An ordered monolayer of the alcohol C18H38O (R-OH → RO* + H*, R = octadecyl, H* on a surface anion) on bare wurtzite ZnO(10-10) (4.47 molecules per nm², 3 per cell) was studied in r2SCAN+rVV10 on rev-vdW-DF2 geometries (remark: not checked against measurements; protons moved, so the layer isn't quite the equation's product), where its SAM formation energy per molecule vs the unfunctionalized surface and gas-phase precursor (negative if exothermic) equals -3.00 eV.
Within BEEF-vdW on rev-vdW-DF2 geometries, an ordered monolayer of the amine C10H6F17N (R-NH2 → RNH2*, R = 1H,1H,2H,2H-perfluorodecyl) on bare Pd(111) substrate (surface density 3.81 molecules per nm², 1 in each cell) (remark: not checked against measurements; r2SCAN+rVV10's magnetism here may be an artefact) is found to have a SAM formation energy per molecule vs the unfunctionalized surface and gas-phase precursor (negative if exothermic) of -1.34 eV and a bare-surface work function Φ0 of 5.48 eV.
Within optB88-vdW on rev-vdW-DF2 geometries, an ordered monolayer of the carboxylic acid C7H6O2 (R-COOH → RCOO* + H*, R = phenyl, H* on a surface anion) on pristine (110) surface of rutile GeO₂ (surface density 4.2 molecules per nm², 3 in each cell) (remark: not checked against measurements; sensitive to the slab's thickness) is found to have a SAM formation energy per molecule vs the unfunctionalized surface and gas-phase precursor (negative if exothermic) of -2.26 eV.
An ordered monolayer of the carboxylic acid C12H24O3 (R-COOH → RCOO* + H*, R = 11-hydroxyundecyl, H* on a surface anion) on bare (101) surface of anatase TiO₂ (surface density 5.17 molecules per nm², 2 in each cell) was studied in rev-vdW-DF2 (remark: not checked against measurements), where its SAM formation energy per molecule vs the unfunctionalized surface and gas-phase precursor (negative if exothermic) equals -2.19 eV and its monolayer formation energy per unit area from the uncoated surface and the gas (negative if favourable) equals -11.3 eV/nm².